Computed values

Compound	System	Theory	Remark	Site-projected s spin magnetisation (PAW sphere) [electrons]	Spin-up minus spin-down p occupancy of the atom's PAW sphere [electrons]	d spin density integrated over the atom's PAW sphere [electrons]
low-density non-crystalline InGaZnO$_{4}$ (mass density 5.24 g/cm³)	In atom (neighbours O at 2.10, 2.14, 2.15 and 2.24 Å; nearest metal Zn at 3.09 Å; 2.32 Å from the defect) with the most spin in its sphere at an O vacancy (charge +1; the missing O was bonded to 1 In, 1 Ga and 1 Zn; nearest metals In at 2.3 Å, Zn at 2.6 Å, Zn at 2.8 Å, Ga at 2.9 Å and In at 3.1 Å)	r2SCAN	a learned potential made the glass; it may ionize in a larger cell; this form is never the stable one in HSE06	0.166	0.066	0.001